According to OFR2, a RbSnCl3(001) slab (space group P21/m, #11) (d_slab = 7.8 Å) has an IP of 5.7 eV. According to GGA-PBEsol, the (100) surface of SrNi2ZnF8 (space group Cmmm) (10.2 Å film) has an IP of 6.6 eV.